Simulation summary

Q: What does optB86b-vdW on r2SCAN geometries give for dissolved Na in Re (P63/mmc) (remark: the same calculation in r2SCAN missed its lab check on differences between solutes)?
A: The activation energy for vacancy-mediated diffusion at equilibrium, referenced to the most stable site is 4.51 eV.

Task: estimate the RPBE on r2SCAN geometries result for Bi impurity in iridium (Fm-3m, No. 225) (remark: the same calculation in r2SCAN missed its lab check on differences between solutes).
Answer: activation energy for vacancy-mediated diffusion at equilibrium, referenced to the most stable site 3.16 eV

Task: estimate the RPBE on r2SCAN geometries result for K impurity in zirconium (P63/mmc, No. 194) (remark: the same calculation in r2SCAN missed its lab check on differences between solutes).
Answer: activation energy for vacancy-mediated diffusion at equilibrium, referenced to the most stable site 2.40 eV